Simulation summary

With r2SCAN+rVV10, we obtain for Ti2ZnSn (Pmmm) (at 6 GPa) an average DOS within approximately ±0.2 eV of the Fermi level of 0.639 states/eV per atom and a ⟨vF⟩ of 3.728 10⁵ m/s. Calculations on Sr2TiNbO6 (P4/mmm) with PW91 yield an average DOS within approximately ±0.2 eV of the Fermi level of 0.200 states/eV per atom. Calculations on SrMn2SbBi (P3m1) with RPBE (remark: doubtful) yield an average DOS within approximately ±0.2 eV of the Fermi level of 0.297 states/eV per atom. With GGA-PBEsol, we obtain for barium disilicide (P6/mmm) (under uniaxial strain of +1% in the [1-100] direction) an average DOS within approximately ±0.2 eV of the Fermi level of 0.573 states/eV per atom, an E(ε) − E(0) of 0.271 meV per atom and a stress along the uniaxial loading direction (positive for tension) of 0.238 GPa. Calculations on TaWS2Se2 (P3m1) with WC yield an average DOS within approximately ±0.2 eV of the Fermi level of 0.433 states/eV per atom. With GGA-PBE, we obtain for ZrTiN2 (P-3m1) an average DOS within approximately ±0.2 eV of the Fermi level of 0.419 states/eV per atom and a ⟨vF⟩ of 3.670 10⁵ m/s. Calculations on Ge2SiC (P3m1) (at 12 GPa) with GGA-PBE (remark: doubtful) yield an average DOS within approximately ±0.2 eV of the Fermi level of 0.270 states/eV per atom. With PW91, we obtain for Hg2CrO4 (I4/mmm) an average DOS within approximately ±0.2 eV of the Fermi level of 0.354 states/eV per atom. With AM05, we obtain for La3Ag (P6_3/mmc) (at 3 GPa) an average DOS within approximately ±0.2 eV of the Fermi level of 1.165 states/eV per atom. Calculations on Ti2W3Cu (C2) (at 12 GPa) with r²SCAN yield an average DOS within approximately ±0.2 eV of the Fermi level of 0.928 states/eV per atom. Calculations on CsRb (P4/mmm) (ε_biax = -3.6% in the (001) plane, all other strains zero) with optB86b-vdW yield an average DOS within approximately ±0.2 eV of the Fermi level of 0.984 states/eV per atom, a ⟨vF⟩ of 4.392 10⁵ m/s, an E(ε) − E(0) of 5.061 meV per atom and a mean in-plane stress (negative in compression) of -0.234 GPa. With optB88-vdW, we obtain for SnReS2Se2 (P3m1) an average DOS within approximately ±0.2 eV of the Fermi level of 0.508 states/eV per atom. Calculations on antiperovskite Co3GaN with LAK yield an average DOS within approximately ±0.2 eV of the Fermi level of 0.370 states/eV per atom, an electron spin polarization in an energy window around EF of -16.04 % and a maximum local spin moment of 1.323 μ_B. Calculations on TiTaN2O (Fmmm) with SCAN yield an average DOS within approximately ±0.2 eV of the Fermi level of 0.231 states/eV per atom, an electron spin polarization in an energy window around EF of 97.43 % and a maximum local spin moment of 0.910 μ_B. With r²SCAN, we obtain for Co3Ag3Sb2 (P4mm) an average DOS within approximately ±0.2 eV of the Fermi level of 0.540 states/eV per atom, an electron spin polarization in an energy window around EF of -54.11 % and a maximum local spin moment of 2.047 μ_B. Calculations on Li4Mg2PbSn (R-3m) (+1.5% uniaxial strain along [0001]) with GGA-PBE yield an average DOS within approximately ±0.2 eV of the Fermi level of 0.235 states/eV per atom, an E(ε) − E(0) of 1.027 meV per atom and a stress along the uniaxial loading direction (positive for tension) of 1.255 GPa.